Simulation summary

TiSi2O6 (space group C222) (-1.6% uniaxial strain along [010]) was studied in HSEsol, where its computed bandgap energy equals 5.9 eV.